NiAs-type magnesium telluride, Sn_Te defect, 1 in 36 | M06-SX | total spin magnetic moment of the cell 2 μB | highest spin moment of any atom 0.589 μB
La3Y2GaSe4 [Cm] | DFT-PBEsol | volume per atom 26 Å³/atom
ε-indium monoselenide, freestanding sheet, 1 layer | HSE06@PBE | valence band maximum below the vacuum level 6.4 eV
HfSi₂ (hafnium disilicide) [P6₂22] | MS-B86bl | electronic density of states near the Fermi level (within about 0.2 eV) 0.349 states/eV per atom
MgTl₂SnS₄ (magnesium thallium tin sulfide) [I4̄2m] | DFT-r2SCAN | calculated largest energy gap near the Fermi level 1.208 eV | calculated ε(lowest unoccupied) − ε(highest occupied) 1.208 eV
LuPo (lutetium polonide) [Fm3̄m], (110) slab, 13.0 Å film | DFT-r2SCAN | electronic density of states near the Fermi level (within about 0.2 eV) 0.753 states/eV per atom
Sr4In2Au6Sn7Ge [I-42m] | DFT-r2SCAN | E_f -0.5 eV per atom
Rb₃K₂CuSb₂ (rubidium potassium copper antimonide) [R3̄m], Ca_Rb defect (next to 3 Cu, 4 K, 4 Rb and 3 Sb), 1 in 12 | DFT-r2SCAN | energy of substitution 0.6 eV
MgRuO₄ (magnesium ruthenium oxide), (001)-oriented film, about 10 Å thick (on the ordered crystal's own axes), with Se for the outermost O | DFT-r2SCAN | net spin moment 0.2 μ_B/atom
Rb2AgPS4 [P-1], neutral S vacancy (site 2 of 4), 32-atom cell, from the pure elements | DFT-PBEsol | formation energy 1.6 eV
ZrNbSe₂Te₂ [P2/m], Sb_Te defect, 1 in 8 | DFT (LDA) (remark: doubtful: it includes the strain energy of another functional's geometry) | energy of substitution 1.0 eV
Cd₃HgSe₂Te₂ [Cmm2], As_Te defect, 1 in 8 | DFT-PBEsol | calculated ε(lowest unoccupied) − ε(highest occupied) 0.000 eV